Formula  System  Theory  Q$_{Bader}$(C), q = 0 [e]  Q$_{Bader}$(C), q = -1 [e]
rhombohedral molybdenum disulphide  point defect $\mathrm{C_{S}}$, site 3a, first coordination shell 3 × Mo, average site–Mo distance 2.40 Å  r2SCAN+rVV10  -0.90  -0.96